DFT results

[r2SCAN] RbKLaNbO5 (P4/nmm): formation energy = -2.89 eV/atom